DFT results

At the r2SCAN level, Ag on GaSb(110) shows an interfacial energy σ of 0.64 J/m².
At the r2SCAN+rVV10 level, Pm-3m ZrRu(100) on P42/mnm RuIn3(100) shows a shortest interatomic distance across the interface of 2.70 Å and a potential step due to the interface dipole of -0.29 eV.
According to r2SCAN, ZrNi2Ga on InGaAs2(001) has an interfacial energy σ of 0.27 J/m².
At the r2SCAN+rVV10 with HSE06 band edges level, Fm-3m LuN(100) on P42/nmc HfO2(001) shows an E$_{v}$(LuN) - E$_{v}$(HfO$_{2}$) of 3.20 eV and an E$_{c}$(LuN) - E$_{c}$(HfO$_{2}$) of -2.04 eV.
At the HSE06 with spin–orbit coupling level, the GaSb/In$_{0.8125}$Ga$_{0.1875}$As$_{0.75}$Sb$_{0.25}$ heterojunction (substrate: GaSb(110)) shows an E$_{c}$(In$_{0.8125}$Ga$_{0.1875}$As$_{0.75}$Sb$_{0.25}$) - E$_{c}$(GaSb) of -0.821 eV, an E$_{v}$(GaSb) - E$_{v}$(In$_{0.8125}$Ga$_{0.1875}$As$_{0.75}$Sb$_{0.25}$) of 0.380 eV, a calculated E$_{g}$(GaSb) of 0.593 eV and a calculated E$_{g}$(In$_{0.8125}$Ga$_{0.1875}$As$_{0.75}$Sb$_{0.25}$) of 0.152 eV.
At the r2SCAN+rVV10 with HSE06 band edges level, Sr(111) on top of Li$_{2}$O(110) shows a Schottky barrier to the conduction band of 2.21 eV.
At the r2SCAN with HSE06 band edges level, Hf$_{2}$Si/Si(110), with Mo segregation (remark: this method failed its lab check) shows a Schottky barrier to the conduction band of 0.44 eV and a Schottky barrier to the valence band of 0.68 eV.
According to r2SCAN, a La$_{3}$Pd gate on a-SiO$_{2}$ (remark: a learned potential made the glass) has a WF_eff of 3.185 eV and a vacuum work function of the separated metal slab of 2.592 eV.